Simulation summary

crystal; case; theory; remark; result
amorphous Ga-Zn-O with Ga:Zn = 5:1; "Ga atom (bonded to 4 O; 3.75 Å from the defect) at interstitial H (charge -1; as a hydroxyl; nearest metals Ga at 2.3 Å, Zn at 2.4 Å, Ga at 2.6 Å, Ga at 3.1 Å and Zn at 3.2 Å)"; r²SCAN; "not checked against measurements; a learned potential made the glass; metals trap two of the electrons; without the cell's charged background, about 0.2 eV higher per unit of positive charge; with the core hole its sign may differ"; "initial-state Ga 1s binding energy relative to the average for gallium in the defect-free film -0.11 eV; Ga 1s binding energy shift in the initial-state approximation, relative to the same atom without the defect -0.09 eV"
amorphous In-Ga-Zn-O (In:Ga:Zn = 5:1:6); "Ga atom (neighbours O at 1.79, 1.81, 1.89 and 1.92 Å; nearest metal Zn at 2.66 Å), non-defective cell, melt-quench realization 6"; r²SCAN; "not checked against measurements; a learned potential made the glass"; initial-state Ga 1s binding energy relative to the average for gallium in the defect-free film -0.23 eV
amorphous In-Ga-Zn-O (In:Ga:Zn = 1:2:1); "Ga atom (with a share of the trapped electrons; neighbours O at 1.87, 1.88 and 1.91 Å; nearest metal Ga at 2.70 Å; 1.58 Å from the defect) at an O vacancy (charge 0; the missing O was bonded to 1 In and 2 Ga; nearest metals Ga at 1.5 Å, Ga at 1.6 Å, In at 2.3 Å, Zn at 2.9 Å and Zn at 2.9 Å)"; r²SCAN; "not checked against measurements; a learned potential made the glass; with the core hole its sign may differ"; "initial-state Ga 1s binding energy relative to the average for gallium in the defect-free film -0.13 eV; Ga 1s binding energy shift in the initial-state approximation, relative to the same atom without the defect 0.19 eV"
amorphous Ga-Zn-O with Ga:Zn = 1:1; "Ga atom (bonded to 4 O; to 5 O without the defect; 2.75 Å from the defect) at interstitial H (charge -1; as a hydroxyl; nearest metals Ga at 2.5 Å, Zn at 2.6 Å, Zn at 2.7 Å, Ga at 2.7 Å and Ga at 3.6 Å)"; r²SCAN; "not checked against measurements; a learned potential made the glass; metals trap two of the electrons; includes a lasting rearrangement of the glass; without the cell's charged background, about 0.2 eV higher per unit of positive charge; with the core hole its sign may differ"; "initial-state Ga 1s binding energy relative to the average for gallium in the defect-free film 0.31 eV; Ga 1s binding energy shift in the initial-state approximation, relative to the same atom without the defect 0.60 eV"
amorphous Ga-Zn oxide (Ga:Zn = 1:2); "Ga atom (bonded to 4 O; 3.12 Å from the defect) at interstitial H (charge -1; as H on metal; nearest metals Ga at 1.5 Å, Ga at 2.6 Å, Zn at 2.9 Å, Zn at 3.0 Å and Ga at 3.1 Å)"; r²SCAN; "not checked against measurements; a learned potential made the glass; usually not the lowest form at this charge; includes a lasting rearrangement of the glass; without the cell's charged background, about 0.2 eV higher per unit of positive charge; with the core hole its sign may differ"; "initial-state Ga 1s binding energy relative to the average for gallium in the defect-free film -0.07 eV; Ga 1s binding energy shift in the initial-state approximation, relative to the same atom without the defect -0.02 eV"
amorphous In-Ga-O with In:Ga = 1:5; "Ga atom (bonded to 6 O; to 5 O without the defect; 3.27 Å from the defect) at an O vacancy holding one H (charge -1; as H on metal; the missing O was bonded to 3 Ga; nearest metals Ga at 1.9 Å, Ga at 2.1 Å, Ga at 2.2 Å, Ga at 3.2 Å and Ga at 3.3 Å)"; r²SCAN; "not checked against measurements; a learned potential made the glass; metals trap two of the electrons, and in HSE06 such forms are almost never as stable as charge +1; without the cell's charged background, about 0.2 eV higher per unit of positive charge; with the core hole its sign may differ"; "initial-state Ga 1s binding energy relative to the average for gallium in the defect-free film -0.29 eV; Ga 1s binding energy shift in the initial-state approximation, relative to the same atom without the defect -0.22 eV"
amorphous In-Ga-Zn oxide (In:Ga:Zn = 1:4:1); "Ga atom (bonded to 4 O; 3.52 Å from the defect) at an O vacancy (charge 0; the missing O was bonded to 3 Ga; nearest metals Ga at 1.2 Å, Ga at 1.7 Å, Ga at 3.0 Å, Zn at 3.1 Å and Ga at 3.5 Å)"; r²SCAN; "not checked against measurements; a learned potential made the glass; with the core hole its sign may differ"; "initial-state Ga 1s binding energy relative to the average for gallium in the defect-free film 0.00 eV; Ga 1s binding energy shift in the initial-state approximation, relative to the same atom without the defect 0.07 eV"
amorphous In-Ga-Zn oxide (In:Ga:Zn = 1:3:6); "Ga atom (bonded to 4 O; 3.54 Å from the defect) at an O vacancy with one H 3.7 Å away (charge -1; as H on metal; the missing O was bonded to 1 Ga and 3 Zn; the metals nearest to the vacant site are Ga at 1.3 Å, Ga at 1.7 Å, Zn at 2.3 Å, Zn at 3.3 Å and Zn at 3.4 Å)"; r²SCAN; "not checked against measurements; a learned potential made the glass; metals trap two of the electrons, and in HSE06 such forms are almost never as stable as charge +1; without the cell's charged background, about 0.2 eV higher per unit of positive charge; with the core hole its sign may differ"; "initial-state Ga 1s binding energy relative to the average for gallium in the defect-free film -0.15 eV; Ga 1s binding energy shift in the initial-state approximation, relative to the same atom without the defect 0.07 eV"
amorphous In-Ga oxide (In:Ga = 1:1); "Ga atom (bonded to 4 O; 2.99 Å from the defect) at interstitial H (charge -1; as H on metal; nearest metals Ga at 1.7 Å, In at 1.9 Å, Ga at 2.9 Å, Ga at 3.0 Å and In at 3.5 Å)"; r²SCAN; "not checked against measurements; a learned potential made the glass; usually not the lowest form at this charge; without the cell's charged background, about 0.2 eV higher per unit of positive charge; with the core hole its sign may differ"; "initial-state Ga 1s binding energy relative to the average for gallium in the defect-free film -0.44 eV; Ga 1s binding energy shift in the initial-state approximation, relative to the same atom without the defect -0.04 eV"
amorphous In-Ga-Zn oxide (In:Ga:Zn = 3:2:1); "Ga atom (with a share of the trapped electrons; neighbours O at 1.89, 1.90 and 1.93 Å; nearest metal Zn at 2.53 Å; 1.65 Å from the defect) at an O vacancy (charge 0; the missing O was bonded to 1 In, 1 Ga and 1 Zn; nearest metals Zn at 1.5 Å, Ga at 1.7 Å, In at 2.5 Å, In at 3.1 Å and Ga at 3.4 Å)"; r²SCAN; "not checked against measurements; a learned potential made the glass; with the core hole its sign may differ"; "initial-state Ga 1s binding energy relative to the average for gallium in the defect-free film 0.04 eV; Ga 1s binding energy shift in the initial-state approximation, relative to the same atom without the defect 0.12 eV"
amorphous Ga-Zn oxide (Ga:Zn = 2:1); "Ga atom (bonded to 4 O; 3.73 Å from the defect) at an O vacancy (charge 0; the missing O was bonded to 2 Ga and 1 Zn; nearest metals Ga at 1.4 Å, Ga at 1.6 Å, Zn at 2.4 Å, Ga at 3.1 Å and Ga at 3.3 Å)"; r²SCAN; "not checked against measurements; a learned potential made the glass; with the core hole its sign may differ"; "initial-state Ga 1s binding energy relative to the average for gallium in the defect-free film -0.04 eV; Ga 1s binding energy shift in the initial-state approximation, relative to the same atom without the defect -0.26 eV"
amorphous Ga-Zn oxide (Ga:Zn = 1:5); "Ga atom (bonded to 4 O; 3.49 Å from the defect) at interstitial H (charge -1; as H on metal; nearest metals Zn at 1.6 Å, Zn at 1.7 Å, Zn at 3.1 Å, Zn at 3.5 Å and Ga at 3.5 Å)"; r²SCAN; "not checked against measurements; a learned potential made the glass; usually not the lowest form at this charge; includes a lasting rearrangement of the glass; without the cell's charged background, about 0.2 eV higher per unit of positive charge; with the core hole its sign may differ"; "initial-state Ga 1s binding energy relative to the average for gallium in the defect-free film -0.02 eV; Ga 1s binding energy shift in the initial-state approximation, relative to the same atom without the defect -0.05 eV"
amorphous In-Ga-Zn oxide (In:Ga:Zn = 2:3:1); "Ga atom (bonded to 5 O; 3.81 Å from the defect) at interstitial H (charge -1; as H on metal; nearest metals In at 1.7 Å, Zn at 2.7 Å, Zn at 2.9 Å, Ga at 3.3 Å and Ga at 3.8 Å)"; r²SCAN; "not checked against measurements; a learned potential made the glass; usually not the lowest form at this charge; includes a lasting rearrangement of the glass; without the cell's charged background, about 0.2 eV higher per unit of positive charge; with the core hole its sign may differ"; "initial-state Ga 1s binding energy relative to the average for gallium in the defect-free film -0.51 eV; Ga 1s binding energy shift in the initial-state approximation, relative to the same atom without the defect -0.05 eV"
amorphous Ga2O3 (a-Ga2O3); "Ga atom (bonded to 4 O; 3.11 Å from the defect) at an O vacancy holding one H (charge -1; as H on metal; the missing O was bonded to 3 Ga; nearest metals Ga at 1.4 Å, Ga at 1.7 Å, Ga at 2.1 Å, Ga at 3.1 Å and Ga at 3.5 Å)"; r²SCAN; "not checked against measurements; a learned potential made the glass; metals trap two of the electrons; without the cell's charged background, about 0.2 eV higher per unit of positive charge; with the core hole its sign may differ"; "initial-state Ga 1s binding energy relative to the average for gallium in the defect-free film 0.14 eV; Ga 1s binding energy shift in the initial-state approximation, relative to the same atom without the defect -0.10 eV"
a-InGaZnO4 (low density, 5.53 g/cc); "Ga atom (with a share of the trapped electrons; neighbours O at 1.87, 1.90 and 1.93 Å; nearest metal In at 2.72 Å; 1.76 Å from the defect) at an O vacancy (charge 0; the missing O was bonded to 2 In and 2 Ga; nearest metals Ga at 1.8 Å, In at 1.9 Å, Ga at 2.4 Å, In at 2.6 Å and Ga at 3.4 Å)"; r²SCAN; "not checked against measurements; a learned potential made the glass; with the core hole its sign may differ"; "initial-state Ga 1s binding energy relative to the average for gallium in the defect-free film -0.27 eV; Ga 1s binding energy shift in the initial-state approximation, relative to the same atom without the defect -0.22 eV"
amorphous In-Ga oxide (In:Ga = 2:1); "Ga atom (bonded to 4 O; 3.91 Å from the defect) at an O vacancy holding two H (charge +2; as one H on metal and a hydroxyl; the missing O was bonded to 1 In and 2 Ga; nearest metals Ga at 1.8 Å, Ga at 2.0 Å, In at 2.6 Å, In at 3.3 Å and In at 3.3 Å)"; r²SCAN; "not checked against measurements; a learned potential made the glass; includes a lasting rearrangement of the glass; without the cell's charged background, about 0.2 eV higher per unit of positive charge; with the core hole its sign may differ"; "initial-state Ga 1s binding energy relative to the average for gallium in the defect-free film 0.17 eV; Ga 1s binding energy shift in the initial-state approximation, relative to the same atom without the defect -0.02 eV"
amorphous In-Ga-Zn-O (In:Ga:Zn = 2:1:2); "Ga atom (bonded to 5 O; to 4 O without the defect; 3.36 Å from the defect) at interstitial H (charge -1; as H on metal; nearest metals Ga at 1.7 Å, In at 1.8 Å, Zn at 3.0 Å, In at 3.0 Å and Zn at 3.1 Å)"; r²SCAN; "not checked against measurements; a learned potential made the glass; usually not the lowest form at this charge; includes a lasting rearrangement of the glass; without the cell's charged background, about 0.2 eV higher per unit of positive charge; with the core hole its sign may differ"; "initial-state Ga 1s binding energy relative to the average for gallium in the defect-free film -0.01 eV; Ga 1s binding energy shift in the initial-state approximation, relative to the same atom without the defect -0.47 eV"
amorphous In-Ga-O with In:Ga = 1:2; "Ga atom (bonded to 6 O; to 4 O without the defect; 3.02 Å from the defect) at an O vacancy holding two H (charge +2; as one H on metal and a hydroxyl; the missing O was bonded to 2 In and 1 Ga; nearest metals Ga at 1.9 Å, In at 2.3 Å, In at 2.4 Å, In at 3.4 Å and Ga at 3.5 Å)"; r²SCAN; "not checked against measurements; a learned potential made the glass; includes a lasting rearrangement of the glass; without the cell's charged background, about 0.2 eV higher per unit of positive charge; with the core hole its sign may differ"; "initial-state Ga 1s binding energy relative to the average for gallium in the defect-free film 0.34 eV; Ga 1s binding energy shift in the initial-state approximation, relative to the same atom without the defect 0.06 eV"
amorphous In-Ga-Zn-O (In:Ga:Zn = 3:1:2); "Ga atom (bonded to 4 O; 2.79 Å from the defect) at interstitial H (charge +1; as a hydroxyl; nearest metals Zn at 2.4 Å, In at 2.5 Å, Zn at 2.7 Å, In at 2.8 Å and Ga at 2.8 Å)"; r²SCAN; "not checked against measurements; a learned potential made the glass; without the cell's charged background, about 0.2 eV higher per unit of positive charge; with the core hole its sign may differ"; "initial-state Ga 1s binding energy relative to the average for gallium in the defect-free film 0.09 eV; Ga 1s binding energy shift in the initial-state approximation, relative to the same atom without the defect 0.13 eV"
amorphous In-Ga-Zn-O (In:Ga:Zn = 2:1:3); "Ga atom (bonded to 4 O; 3.03 Å from the defect) at an O vacancy (charge 0; the missing O was bonded to 2 In and 1 Zn; nearest metals Zn at 1.3 Å, In at 2.1 Å, In at 2.2 Å, Ga at 2.9 Å and Ga at 3.0 Å)"; r²SCAN; "not checked against measurements; a learned potential made the glass; with the core hole its sign may differ"; "initial-state Ga 1s binding energy relative to the average for gallium in the defect-free film 0.24 eV; Ga 1s binding energy shift in the initial-state approximation, relative to the same atom without the defect -0.04 eV"